Computed values

LiPt2Sb [Fm-3m] was studied in r2SCAN meta-GGA, where its formation enthalpy equals -0.48 eV atom⁻¹.

Within r2SCAN meta-GGA, LuPt2Au intermetallic [I-4m2, #119] is found to have a formation enthalpy of -0.94 eV atom⁻¹.